We ran DFT-HSE06 on an interstitial rhodium atom in α-alumina in R-3c (lowest-energy configuration for each charge state) (remark: the supercell may bias an open shell's anisotropy; not checked against measurements) and found that its CTL (+3/+2) referenced to the valence band edge, cell volume changed hydrostatically by -1.5% is 3.319 eV, its CTL (+3/+2) referenced to the valence band edge, cell volume changed hydrostatically by +1.5% is 3.393 eV, its defect level E(+3/+2) − Ev, (001) biaxial strain of -2% is 3.461 eV, its defect level E(+3/+2) − Ev, (001) biaxial strain of +2% is 3.047 eV, its ε(+3/+2) − E_VBM for the lowest-energy orientation under [100] uniaxial stress at -1% strain is 3.358 eV and its ε(+3/+2) − E_VBM for the lowest-energy orientation under [100] uniaxial stress at +1% strain is 3.273 eV.